Substitutional carbon in diamond cubic silicon (Fd-3m, No. 227) (3.12% C) was studied in PBE, where its lattice constant a equals 5.397 Å, its doped-site bond distance d_avg, averaged over the 4 nearest neighbours equals 2.003 Å and its relative change in volume per atom equals -3.895 %.
Within PBEsol, Co substituting for Ni in Ni (Fm-3m) (1 in 27) is found to have a lattice constant a of 3.462 Å, a doped-site bond distance d_avg, averaged over the 12 nearest neighbours of 2.440 Å and a relative change in volume per atom of 0.013 %.
Tungsten incorporated on the vanadium sublattice in VTaC2 (P4/mmm, No. 123) (25% W) was studied in r2SCAN, where its lattice constant a equals 3.085 Å, its cell length c equals 4.354 Å, its doped-site bond distance d_avg, averaged over the 6 nearest neighbours equals 2.198 Å and its relative change in volume per atom equals 1.421 %.
Within PBEsol, gamma-SnF2 (P41212) is found to have a lattice constant a of 5.050 Å and a cell length c of 8.181 Å.
ordered AlP0.25As0.75 (Pmm2, No. 25) was studied in r2SCAN, where its lattice constant a equals 3.977 Å, its lattice parameter b equals 7.955 Å and its cell length c equals 5.623 Å.
Bromine incorporated on the sulfur sublattice (next to 2 Hf and 1 Sn) in HfSnS4 (Imma, No. 74) (1 in 16) was studied in r2SCAN, where its lattice constant a equals 7.343 Å, its lattice parameter b equals 7.345 Å, its cell length c equals 10.71 Å, its doped-site bond distance d_avg, averaged over the 3 nearest neighbours equals 2.884 Å and its relative change in volume per atom equals 2.498 %.
Substitutional chromium in W (tungsten) (Im-3m, No. 229) (1 in 32) was studied in PBE, where its lattice constant a equals 3.175 Å, its doped-site bond distance d_avg, averaged over the 8 nearest neighbours equals 2.724 Å and its relative change in volume per atom equals -0.738 %.
Cobalt incorporated on the calcium sublattice (4-fold site) in orthorhombic dicalcium silicide (Pnma, No. 62) (1 in 16) was studied in PBEsol, where its lattice constant a equals 7.486 Å, its lattice parameter b equals 4.783 Å, its cell length c equals 8.569 Å, its doped-site bond distance d_avg, averaged over the 4 nearest neighbours equals 2.492 Å and its relative change in volume per atom equals -3.809 %.
Within PBE, Ga6PAs3Sb2 (P3m1) is found to have a lattice constant a of 4.137 Å and a cell length c of 20.47 Å.
When Cu2O (Pn-3m) is measured, a = 4.27 Å (cubic, 300 K) and the density is 6.15 g/cm³ (cuprite). Cu2O (cuprous oxide) (Pn-3m, No. 224) was studied in PBE, where its lattice constant a equals 4.309 Å, its crystallographic density Dx equals 5.942 g/cm^3, its average nearest-neighbor distance equals 1.866 Å and its mean interatomic distance between copper and its 2 nearest neighbouring atoms equals 1.866 Å.
Within r2SCAN, GaAlPAs (P3m1, No. 156) is found to have a lattice constant a of 3.924 Å and a cell length c of 6.468 Å.
Gallium incorporated on the cadmium sublattice in ordered CdSe0.75S0.25 (P-43m, No. 215) (1 in 16) was studied in r2SCAN, where its lattice constant a equals 6.069 Å, its doped-site bond distance d_avg, averaged over the 4 nearest neighbours equals 2.442 Å and its relative change in volume per atom equals -0.247 %.